First-principles data

HSE06 hybrid DFT run on La6IrO12 [No. 148], (0001) biaxial strain, ε = +1% (remark: doubtful: the run may have ended in a false, metastable or unconverged electronic or spin state) finished: calculated band gap = 0.57 eV
HSE06+D3 run on WSe2 [No. 187], (0001) plane strained biaxially by +3%, remaining dimensions unchanged finished: calculated band gap = 1.29 eV; vs measured: unstrained WSe2 (layer-type, P63/mmc): band gap = 1.2 eV
vdW-DF-cx run on C7H12Cl6N6O6 [No. 5], P = 1 GPa finished: calculated band gap = 3.56 eV
DFT-LDA run on Hg3Zn2Te5 [No. 8] finished: calculated band gap = 0.00 eV
rVV10 run on C10H14O4Pt [No. 2], (001) biaxial strain, ε = -2.4% finished: calculated band gap = 2.15 eV
HSE06 hybrid DFT run on wurtzite-stannite Cu2ZnSnS4 finished: calculated band gap = 1.25 eV
HSE06 hybrid DFT run on CsUO3Br [No. 11], uniaxial strain ∥ [010]: +3% finished: calculated band gap = 3.50 eV
HSE06 hybrid DFT run on CdHgSi2P4 [No. 82], at the lattice parameters of MgHgSi2P4 finished: calculated band gap = 1.89 eV